At the DFT (PBEsol) level, rhombohedral ordered AlAs₀.₃₇₅Sb₀.₆₂₅ in R3m (ordered R3m structure with 12% unlike-atom pairs) shows an E_f of -0.20 eV per atom.
At the DFT-LDA level, Cr4AgHgSe8 in F-43m (spins up-up-down-down) shows a magnetization M of 0.00 Bohr magnetons per atom.
At the PET-OMat-S (machine-learned potential) level, tetragonal Cs₂NiBrCl₅ in I4mm (biaxial ε_∥ = -1.2%, (001) plane) shows an energy relative to the unstrained structure of 0.460 meV/atom and an avg. in-plane stress (+ = tension) of -0.182 GPa.
At the r2SCAN meta-GGA level, trigonal Ba₃Nb₂TiO₉ in P3̄m1 (at 5 gigapascals) shows a cell volume per atom of 13.1 Å^3/atom.
According to DFT-LDA, tetragonal CrPt₆Cu in P4/mmm (ordered P4/mmm structure with 33% unlike-atom pairs) (remark: doubtful: it includes the strain energy of another functional's geometry) has an energy relative to the Fm3̄m ordering of -17.86 meV/atom.
According to DFT (PBEsol), Nb4VCo5 in P4/mmm has a N(E) within ~0.2 eV of E_F of 1.117 states/eV per atom.
According to EAM (force field), tetragonal FePd₄Ni₄ in I4/mmm (biaxial ε_∥ = -1.5%, (110) plane) has an energy relative to the unstrained structure of 2.559 meV/atom and an avg. in-plane stress (+ = tension) of -2.214 GPa.
According to HSE06 hybrid DFT, trigonal Ba₃MgTa₂Se₉ in P3̄m1 has a calculated E_gap of 0.53 eV.